DFT results

When a (010)-oriented surface of In2Ga3As3Sb2 in Cm, no. 8 (6.4 Å film) is calculated with r2SCAN meta-GGA, the average nearest-neighbor distance is 2.529 Å, the slab thickness between the outermost nuclei is 5.075 Å and the separation of the closest pair of atoms is 2.426 Å.
We ran r²SCAN+D3(BJ) on an isolated sheet of MoReS3Te in Pm, no. 6 (3 layers) and found that its average nearest-neighbor distance is 2.440 Å, its thickness excluding van der Waals radii is 16.60 Å and its average interlayer spacing is 6.503 Å.
When In3FeIr4O14 in R-3m is calculated with DFT (PBEsol), the average nearest-neighbor distance is 1.989 Å, the lattice parameter a is 7.034 Å, the lattice constant c is 17.13 Å and the average bond length from In to its 8 closest atoms is 2.343 Å.
When the (11-20) surface of RuCo2Ni in P-6m2 (5.1 Å film) is calculated with r2SCAN meta-GGA, the average nearest-neighbor distance is 2.418 Å, the slab thickness between the outermost nuclei is 3.916 Å and the separation of the closest pair of atoms is 2.378 Å.
We ran DFT (PBEsol) on a (100)-oriented surface of SrFeB in P4/nmm, no. 129 (7.4 Å film) and found that its average nearest-neighbor distance is 2.240 Å, its slab thickness between the outermost nuclei is 5.744 Å and its separation of the closest pair of atoms is 1.907 Å.
When a (10-10)-oriented surface of BaPd2Ga in P63/mmc, no. 194 (11.4 Å film) is calculated with r2SCAN meta-GGA, the average nearest-neighbor distance is 2.713 Å, the slab thickness between the outermost nuclei is 10.17 Å and the separation of the closest pair of atoms is 2.528 Å.
We ran r2SCAN meta-GGA on a (11-20)-oriented surface of AuIn2Sn2Sb in R-3m, no. 166 (10.7 Å film) and found that its average nearest-neighbor distance is 2.890 Å, its slab thickness between the outermost nuclei is 8.762 Å and its separation of the closest pair of atoms is 2.758 Å.
We ran HSE06 hybrid DFT on a (010)-oriented surface of LiCdInSe3 in Cm, no. 8 (10.5 Å film) and found that its average nearest-neighbor distance is 2.540 Å, its slab thickness between the outermost nuclei is 8.921 Å and its separation of the closest pair of atoms is 2.481 Å.
We ran r2SCAN meta-GGA on a (100)-oriented surface of ZrCuGa in Pnma, no. 62 (6.5 Å film) and found that its average nearest-neighbor distance is 2.517 Å, its slab thickness between the outermost nuclei is 5.783 Å and its separation of the closest pair of atoms is 2.402 Å.
When a (110)-oriented surface of Cs2Hg3Ge2S8 in P-1, no. 2 (8.0 Å film) is calculated with r2SCAN meta-GGA, the average nearest-neighbor distance is 2.418 Å, the slab thickness between the outermost nuclei is 7.861 Å and the separation of the closest pair of atoms is 2.120 Å.
When a (100)-oriented surface of PdAuAg in C2, no. 5 (9.2 Å film) is calculated with r2SCAN meta-GGA, the average nearest-neighbor distance is 2.802 Å, the slab thickness between the outermost nuclei is 7.143 Å and the separation of the closest pair of atoms is 2.767 Å.
We ran DFT (PBEsol) on a (110)-oriented surface of CrPt5 in P4/mmm, no. 123 (5.7 Å film) (remark: doubtful) and found that its average nearest-neighbor distance is 2.652 Å, its slab thickness between the outermost nuclei is 3.814 Å and its separation of the closest pair of atoms is 2.570 Å.
When a film, in (100) orientation, of Pd2In3 (about 11 Å thick, with Tl for the outermost In) is calculated with DFT (PBEsol), the average nearest-neighbor distance is 2.706 Å, the thickness excluding van der Waals radii is 10.29 Å and the distance from a substituted site to the nearest host atom in the film is 2.907 Å.
We ran DFT (PBEsol) on the (100) surface of MgCeSn2 in I-42m (8.2 Å film) and found that its average nearest-neighbor distance is 2.982 Å, its slab thickness between the outermost nuclei is 7.233 Å and its separation of the closest pair of atoms is 2.896 Å.
When a (10-10)-oriented surface of MgZrSb2 in P-3m1, no. 164 (7.1 Å film) is calculated with r2SCAN meta-GGA, the average nearest-neighbor distance is 2.872 Å, the slab thickness between the outermost nuclei is 5.955 Å and the separation of the closest pair of atoms is 2.863 Å.
When a (101)-oriented surface of NiGe4 in P4/nbm, no. 125 (5.7 Å film) is calculated with DFT (PBEsol), the average nearest-neighbor distance is 2.354 Å, the slab thickness between the outermost nuclei is 4.371 Å and the separation of the closest pair of atoms is 2.305 Å.
We ran DFT (PBEsol) on a film, in (10-10) orientation, of RuZn2Si (about 10 Å thick (on the ordered crystal's own axes), with Fe for the outermost Ru) and found that its average nearest-neighbor distance is 2.362 Å, its thickness excluding van der Waals radii is 8.733 Å and its distance from a substituted site to the nearest host atom in the film is 2.184 Å.
When a film, in (10-10) orientation, of YNb2B6 (about 14 Å thick ({11-20} on the underlying hexagonal axes), with V for the outermost Nb) is calculated with DFT (PBEsol), the average nearest-neighbor distance is 1.986 Å, the thickness excluding van der Waals radii is 12.51 Å and the distance from a substituted site to the nearest host atom in the film is 2.341 Å.
When the (101) surface of CaY4Pt5 in P4/mmm (6.8 Å film) is calculated with r2SCAN meta-GGA, the average nearest-neighbor distance is 2.786 Å, the slab thickness between the outermost nuclei is 5.466 Å and the separation of the closest pair of atoms is 2.713 Å.
We ran DFT (PBEsol) on a (100)-oriented surface of U3O8 in Cmmm, no. 65 (3.5 Å film) and found that its average nearest-neighbor distance is 2.084 Å, its slab thickness between the outermost nuclei is 2.427 Å and its separation of the closest pair of atoms is 2.062 Å.
We ran DFT (PBEsol) on the (100) surface of UCoP2 in P4/nmm (5.5 Å film) and found that its average nearest-neighbor distance is 2.392 Å, its slab thickness between the outermost nuclei is 3.796 Å and its separation of the closest pair of atoms is 2.144 Å.
When the (110) surface of La3Pt2NiZnSn2 in Amm2 (7.8 Å film) is calculated with r2SCAN meta-GGA, the average nearest-neighbor distance is 2.677 Å, the slab thickness between the outermost nuclei is 7.287 Å and the separation of the closest pair of atoms is 2.367 Å.
When an isolated sheet of Hf2PtSe4Te2 in Cm, no. 8 (2 layers) is calculated with HSE06+D3, the average nearest-neighbor distance is 2.606 Å, the thickness excluding van der Waals radii is 9.931 Å and the average interlayer spacing is 6.461 Å.
When the (100) surface of MgRh2Zn2 in P4/mbm (10.3 Å film) is calculated with r2SCAN meta-GGA, the average nearest-neighbor distance is 2.552 Å, the slab thickness between the outermost nuclei is 9.162 Å and the separation of the closest pair of atoms is 2.474 Å.